DFT results

Compound; Symmetry; Case; Theory; Remark; Result
rutile GeO₂; -; vacancy-Si pair (Va_Ge–Si_Ge), charge -3, spin 1/2, about C1 symmetry, nucleus: Ge with 6 O at 1.85 to 1.96 Å, 3.66 Å from the atom with the most spin; HSE06; -; "⁷³Ge NQCC (eQV_zz/h) -25.4 MHz; EFG asymmetry parameter η 0.86; net spin within the atom's Voronoi cell -0.001 electrons; p-orbital spin population in the atom's PAW sphere -0.001 electrons"
monoclinic ZrO2; P21/c; Ge on Zr's site next to Ta on Zr's site, charge 0, spin 1/2, about C1 symmetry, nucleus: Ge with 3 O at 1.84 to 1.86 Å, part of the defect and with the most spin; DD-PBE0 on HSE06 geometries; this charge is never the stable one; "⁷³Ge NQCC (eQV_zz/h) 29.7 MHz; net spin within the atom's Voronoi cell 0.478 electrons"
wurtzite AlN; P6₃mc; Si-Ge pair (Si_Al–Ge_Al), charge -1, spin 1/2, about Cs symmetry, nucleus: Ge with 2 N at 2.03 Å, part of the defect and with the most spin; HSE06; this charge is never the stable one; "⁷³Ge NQCC (eQV_zz/h) 61.2 MHz; EFG asymmetry parameter η 0.22; net spin within the atom's Voronoi cell 0.443 electrons; p-orbital spin population in the atom's PAW sphere 0.249 electrons; d-projected spin magnetization within the atom's PAW sphere 0.008 electrons"
alpha-Al₂O₃; -; Hf-Ge pair (Hf_Al–Ge_Al), charge -1, spin 1/2, about C3 symmetry, nucleus: Ge with 3 O at 2.01 Å, part of the defect and with the most spin; r²SCAN on HSE06 geometries; -; "⁷³Ge NQCC (eQV_zz/h) 144 MHz; net spin within the atom's Voronoi cell 0.441 electrons"
A-type La₂O₃; -; Ge-F pair (Ge_La–F_O), charge +1, spin 1/2, on the O site with 6 La at a mean 2.73 Å, about Cs symmetry, nucleus: Ge with 4 O at 1.88 to 1.93 Å, part of the defect and with the most spin; r²SCAN on HSE06 geometries; this charge is never the stable one; "⁷³Ge NQCC (eQV_zz/h) 24.5 MHz; net spin within the atom's Voronoi cell 0.420 electrons"
cubic Y₂O₃; -; N-Ge pair (N_O–Ge_Y), charge +3, spin 1/2, on the Y site with 6 O at a mean 2.28 Å, about C1 symmetry, nucleus: Ge with 4 O at 1.85 to 1.94 Å and 1 N at 1.90 Å, part of the defect, 1.9 Å from the atom with the most spin; DD-PBE0 on HSE06 geometries; -; "⁷³Ge NQCC (eQV_zz/h) -11.0 MHz; net spin within the atom's Voronoi cell -0.005 electrons"